| compound | symmetry | method | result |
|---|---|---|---|
| PbGe(PO4)2 | C2/m | r2SCAN shifted to the HSE06 gap | refractive index in the long-wavelength limit 1.78; high-frequency relative permittivity 3.15; optical constant n at 589 nm 1.80; long-wavelength birefringence 0.047; 589 nm birefringence 0.048; Abbe coefficient 52 |
| Na3LiPt2O6 | C2/m | r2SCAN shifted to the HSE06 gap | refractive index in the long-wavelength limit 2.17; high-frequency relative permittivity 4.70; optical constant n at 589 nm 2.25; long-wavelength birefringence 0.226; 589 nm birefringence 0.260; Abbe coefficient 19 |
| hexagonal At3 Br3 Zr2 | P-62m | r2SCAN shifted to the HSE06 gap with spin–orbit coupling | refractive index in the long-wavelength limit 2.82; high-frequency relative permittivity 7.92; long-wavelength birefringence 1.374; 589 nm birefringence 0.842; photon energy hν at the 1 per micron onset of direct absorption 1.09 eV; calculated absorption onset energy minus bandgap 0.33 eV |
| filled skutterudite ThFe4P12 | - | r2SCAN shifted to the HSE06 gap | refractive index in the long-wavelength limit 4.18; high-frequency relative permittivity 17.5; optical constant n at 589 nm 5.39; photon energy hν at the 1 per micron onset of direct absorption 2.08 eV; calculated absorption onset energy minus bandgap 1.00 eV; photon energy hν at the 10 per micron onset of direct absorption 2.25 eV |
| monoclinic Ca1 Ge1 O8 P2 | C2/c | r2SCAN shifted to the HSE06 gap | refractive index in the long-wavelength limit 1.67; high-frequency relative permittivity 2.78; optical constant n at 589 nm 1.68; long-wavelength birefringence 0.032; 589 nm birefringence 0.033; Abbe coefficient 74 |
| rhombohedral Na4 Sc1 Te8 Tm3 | R-3m | r2SCAN+rVV10 shifted to the HSE06 gap | refractive index in the long-wavelength limit 2.65; high-frequency relative permittivity 7.03; optical constant n at 589 nm 3.04; long-wavelength birefringence 0.198; 589 nm birefringence 0.398; photon energy hν at the 1 per micron onset of direct absorption 2.13 eV |
| triclinic Co1 Mg1 O24 P6 Sn2 V3 | P1 | r2SCAN+U shifted to the HSE06 gap | refractive index in the long-wavelength limit 1.87; high-frequency relative permittivity 3.51; optical constant n at 589 nm 1.85; long-wavelength birefringence 0.148; 589 nm birefringence 0.354; photon energy hν at the 1 per micron onset of direct absorption 1.75 eV |
| monoclinic Al1 Ba1 Ca1 F7 | P2/c | r2SCAN shifted to the HSE06 gap | refractive index in the long-wavelength limit 1.47; high-frequency relative permittivity 2.16; optical constant n at 589 nm 1.48; long-wavelength birefringence 0.010; 589 nm birefringence 0.011; Abbe coefficient 110 |
| orthorhombic Ag2 F7 Ni1 Sc1 | Imm2 | r2SCAN+U shifted to the HSE06 gap | refractive index in the long-wavelength limit 1.59; high-frequency relative permittivity 2.52; optical constant n at 589 nm 1.60; long-wavelength birefringence 0.011; 589 nm birefringence 0.011; Abbe coefficient 58 |
| kesterite Ag2ZnSnTe4 | - | r2SCAN+rVV10 shifted to the HSE06 gap | refractive index in the long-wavelength limit 3.19; high-frequency relative permittivity 10.2; optical constant n at 589 nm 2.97; long-wavelength birefringence 0.026; 589 nm birefringence 0.206; photon energy hν at the 1 per micron onset of direct absorption 0.98 eV |
| CsTbCdSe3 | Cmcm | r2SCAN+rVV10 shifted to the HSE06 gap | refractive index in the long-wavelength limit 2.32; high-frequency relative permittivity 5.37; optical constant n at 589 nm 2.46; long-wavelength birefringence 0.124; 589 nm birefringence 0.160; Abbe coefficient 12 |
| monoclinic F3 Tl2 | C2/m | r2SCAN shifted to the HSE06 gap | refractive index in the long-wavelength limit 1.93; high-frequency relative permittivity 3.72; optical constant n at 589 nm 2.03; long-wavelength birefringence 0.212; 589 nm birefringence 0.328; photon energy hν at the 1 per micron onset of direct absorption 2.85 eV |